| Crystal | Space group | System | Method | Remark | Result | experimental value |
|---|---|---|---|---|---|---|
| In10P8SbAs | Pm, #6 | - | PET-MAD-S 1.6+D3(BJ) (machine-learned potential) | - | B0 63 GPa | - |
| lanthanum vanadite | Pnma, #62 | - | DFT-PBEsol | - | net magnetization 0.40 μB per atom | - |
| HfSSe | P3m1, #156 | uniaxial [0001] strain of +1.5% | optB88-vdW | - | strain energy Es 0.630 meV/atom; uniaxial stress (tension positive) 0.503 GPa | - |
| Cd2SSe | P3m1 | at 2 GPa | PBE+D4 | - | mean atomic volume 26.0 Å³/atom | - |
| GeSi2 | Cm, #8 | +2% [100] uniaxial strain, lateral dimensions fixed | DFT-PBEsol | - | strain energy Es 4.302 meV/atom; uniaxial stress (tension positive) 3.263 GPa | - |
| Ga3P2N | - | sheet | RPBE | - | E_vac − E_VBM 4.85 eV | - |
| Ti3TaNb4Ru8 | P4mm | at 16 GPa | PET-OMat-S (machine-learned potential) | - | mean atomic volume 14.6 Å³/atom | - |
| LiTaO3 | Pnma | - | r²SCAN+rVV10 | doubtful: it includes the strain energy of another functional's geometry | structural energy difference relative to the R3c form 111.3 meV/atom | - |
| GaScP2O8 | P-4, #81 | -1% isotropic strain within the (001) plane | DFT-PBEsol | - | a-axis length 5.119 angstrom; c 7.768 angstrom; density 2.485 g/cc; average nearest-neighbour interatomic distance 1.599 angstrom; shortest Sc–neighbor distance in the first coordination shell 1.954 angstrom; longest Sc–X distance (X = first-shell neighbor) 1.954 angstrom | - |
| HfSi5N8 | I-4 | +0.8% uniaxial strain along [001] | PET-MAD-S 1.6 (machine-learned potential) | - | strain energy Es 0.329 meV/atom; uniaxial stress (tension positive) 1.319 GPa | - |
| GeSi3 | P2/m, #10 | +1% [100] uniaxial strain, lateral dimensions fixed | PET-OMAD-S (machine-learned potential) | - | lowest zone-center optical phonon frequency (negative if imaginary) 71.23 cm^-1 | - |
| SnZr2HfO8 | Amm2, #38 | -1% isotropic strain within the (010) plane | DFT-PBE | - | mean atomic volume 11.5 Å³/atom | - |
| PbSi2Ge3 | Cm, #8 | - | DFT-PBE | - | mean density of states in a window of roughly ±0.4 eV centred on EF 0.124 states/eV per atom | - |
| WTiLi2O6 | R3, #146 | under an applied pressure of 3 GPa | HSEsol | - | theoretical minimum direct band gap 5.005 eV | - |
| molybdenum sulfide selenide | - | atomically thin sheet | HSEsol | - | theoretical E_gap 2.24 eV | - |
| Pb2Ca | P6_3/mmc, #194 | -2% isotropic strain within the (0001) plane | DFT-r2SCAN | - | mean density of states in a window of roughly ±0.2 eV centred on EF 0.418 states/eV per atom; strain energy Es 9.065 meV/atom; average in-plane stress (σxx + σyy)/2 (tensile > 0) -2.173 GPa | - |
| Ni2Pd2SiGe3 | Pm, #6 | uniaxial [100] strain of -1.5% | MACE-MPA-0 (machine-learned potential) | - | strain energy Es 0.967 meV/atom; uniaxial stress (tension positive) -1.426 GPa | - |
| BaSrSi4 | P2/m | - | r²SCAN+D3(BJ) | - | mean density of states in a window of roughly ±0.2 eV centred on EF 0.233 states/eV per atom | - |
| B2 CoTi | Pm-3m | - | DFT (LDA) | - | net magnetization 0.00 μB per atom | - |
| NbN | Fm-3m | - | WC | - | mean density of states in a window of roughly ±0.2 eV centred on EF 0.500 states/eV per atom; mean carrier speed at the Fermi energy 8.185 10⁵ m/s | - |
| rubidium hexafluoroarsenate | R-3, #148 | - | DFT-PBE | - | Hill-averaged shear modulus GH 5.63 GPa; Young's modulus E in the Hill approximation 14.10 GPa; elastic stiffness constant C11 18.28 GPa; elastic stiffness constant C12 4.57 GPa; elastic stiffness constant C13 3.89 GPa | - |
| MoW2O9 | Cmmm, #65 | -2.25% isotropic strain within the (001) plane | PET-MAD-S 1.6 (machine-learned potential) | - | strain energy Es 22.79 meV/atom; average in-plane stress (σxx + σyy)/2 (tensile > 0) -11.31 GPa | - |
| Bi5SbSeTe8 | - | atomically thin sheet, ε_biax = -2% in plane | revPBE+D3(BJ) | - | electron effective mass 0.11 m0 | - |
| AlTiHf3Si3 | Pm, #6 | - | PET-OMAD-S (machine-learned potential) | - | B0 135 GPa | - |
| OsTeSe | Pmn2_1, #31 | in the FeTeSe lattice | MACE-MPA-0 (machine-learned potential) | - | B0 272 GPa | - |
| ZrSi2O6 | C222 | - | DFT-PBEsol | - | mean atomic volume 17.2 Å³/atom | - |
| FeNaCs2F6 | Fm-3m, #225 | - | DFT (LDA) | - | a-axis length 8.481 angstrom; density 4.995 g/cc; average nearest-neighbour interatomic distance 2.188 angstrom | a = 8.739 Å (elpasolite, metastable high-pressure phase, diffraction) |
| InAl3P2As2 | I212121 | - | GFN1-xTB (tight binding) | - | mean atomic volume 22.5 Å³/atom | - |
| cristobalite-type boron arsenate | - | - | SevenNet-0+D3(BJ) (machine-learned potential) | - | formation energy -1.72 eV atom⁻¹ | - |
| AlGa2InP4 | Cm, #8 | - | DFT-PBEsol | - | formation energy -0.37 eV atom⁻¹ | - |
| AlYLu2O6 | I4/m, #87 | - | MACE-MPA-0 (machine-learned potential) | - | lowest zone-center optical phonon frequency (negative if imaginary) -255.5 cm^-1 | - |
| sodium cobalt oxide | Pmmn, #59 | uniaxial [001] strain of +2% | PBEsol0 | - | maximum spin magnetic moment on a single atom 1.933 μB | - |